Computed values

formula & symmetry & functional & second-order elastic constant C11 [GPa] & second-order elastic constant C12 [GPa] & second-order elastic constant C13 [GPa] & second-order elastic constant C22 [GPa] & second-order elastic constant C23 [GPa] & second-order elastic constant C33 [GPa] \\
\hline
Cr2CoRu & Immm, No. 71 & r²SCAN & 232 & 137 & 122 & 288 & 62.6 & 306 \\